Task: estimate the PET-MAD-S 1.6 (machine-learned potential) result for the neutral Al vacancy in InGaAlAs₃ (P3m1) (24-atom supercell, elemental reference states).
Answer: formation energy 4.10 eV